Computed values

r²SCAN predicts that Ti4ZnInO2 (#187) has a resistivity × MFP, worst axis of 19.0 ×10⁻¹⁶ Ω m².